Crystal; Space group; Case; Theory; Remark; Formation energy [eV/atom]; measured
Ge5 Si4 Sn1; I-4; -; AM05; -; 0.03; -
indium gallium telluride (InGaTe2); P4/mmm; -; PW91; -; -0.27; -
WC-type niobium nitride; -; -; DFT-LDA; doubtful: it includes the strain energy of another functional's geometry; -1.57; NbN (phase not stated): formation enthalpy -56.2 kcal/mol (298 K)
S1 Se1 W1; P3m1; -; rev-vdW-DF2; -; -0.75; -
O8 Si3 Sn1; Imm2; -; SevenNet-0 (machine-learned potential); -; -2.29; -
lead carbide (Pb5C3); Pmm2; -; GGA-PBE; -; 1.27; -
Al1 As3 In4 Sb2; R3m; -; PET-OMAD-S (machine-learned potential); -; -0.15; -
As2 Ga2 In1 Sb1; P3m1; -; PET-OMAD-S (machine-learned potential); -; -0.15; -
In6 S1 Se4 Te1; -; nanosheet; PBE+D3(BJ); doubtful: a label or description may not fit the structure that was computed; -0.39; -
SrCuNiAs2; I-4m2; -; SevenNet-0 (machine-learned potential); -; -0.57; -
tantalum tungsten sulfide (TaW3S8); Pmm2; -; PBE+D3(BJ); -; -1.00; -
GeCSi2O8; C2; -; MACE-MPA-0 (machine-learned potential); -; -2.12; -
Ca1 H1 Li1 O4 Sn1; P21; -; GGA-PBEsol; -; -2.01; -
CrFeO3; R-3; -; PBE+U; -; -2.03; -
calcium scandium cobalt oxide (Ca3ScCoO6); R-3c; -; PBE+U; -; -3.05; -
intermetallic Fe9PtPd2; P4/mmm; -; rev-vdW-DF2; doubtful: it includes the strain energy of another functional's geometry; 0.05; -